compound	symmetry	system	functional	remark	result	experiment
Al₃P₂Sb	P3m1	-	PBEsol	-	bulk modulus 71 GPa	-
SnSi3O8	C2/m	at 3 GPa	WC	-	mean electron effective mass 0.39 electron masses	-
Ti₂MnFe	P4/mmm	-	SevenNet-l3i5 (machine-learned potential)	-	shear modulus (Hill average) 52.08 GPa; Young's modulus (Hill average) 145.1 GPa; elastic constant C11 331.9 GPa; elastic constant C12 169.4 GPa; elastic constant C13 172.1 GPa; elastic constant C33 350.3 GPa	-
PbSi₇C₈	P3m1	-	SevenNet-0 (machine-learned potential)	-	volume 11.3 Å³ per atom	-
orthorhombic La₂Ti₂O₇	Cmc2₁	shear strain of +3.6% between the [010] and [100] directions	PBEsol	doubtful	hole mass (harmonic mean over directions) 3.984 m_e	-
ScIn2AlO6	R3	-	WC	-	mean electron effective mass 0.32 electron masses	-
PdNiGe₂	P2₁/m	(001) biaxial strain, ε = -3%	PBEsol	-	density of states within about 0.2 eV of the Fermi level 0.359 states/eV per atom	-
Zr2TaMoSi4	Pmm2	-	PBEsol	-	volume 16.4 Å³ per atom	-
PbPtS4	P-3m1	on the lattice of SnPtS4	optB88-vdW	-	lowest optical phonon at the zone centre (negative if imaginary) 27.90 cm⁻¹	-
SrCaZrMoO₆	Pmmm	constrained to the SrCaZrMnO₆ lattice	LDA	-	calculated band gap 0.00 eV	-
Ti₃Pt₃GeSi₂	P6̄	-	MACE-MPA-0 (machine-learned potential)	-	formation energy -0.88 eV per atom	-
ferroelectric LiTaO₃	R3c	under uniaxial strain of +1% in the [112̄0] direction	vdW-DF2	-	calculated band gap 3.68 eV	unstrained LiTaO3 (R3c): band gap = 4.7 eV
In₂NP	P3m1	constrained to the In₂NAs lattice	PBEsol	-	calculated band gap 0.00 eV	-
AgInOTe	P3m1	-	PBE	-	density of states within about 0.2 eV of the Fermi level 0.429 states/eV per atom; mean Fermi velocity 4.629 10⁵ m/s	-
SnSi7C4Ge4	P3m1	-	r2SCAN	-	density of states within about 0.4 eV of the Fermi level 0.256 states/eV per atom	-
GaC2N	P2221	-	PBEsol	-	density 5.449 g/cm³; mean distance to the nearest neighbour 1.680 Å; lattice constant a 3.824 Å; lattice constant b 4.414 Å; lattice constant c 3.891 Å; mean distance from the Ga site to its 4 nearest neighbours 1.932 Å	-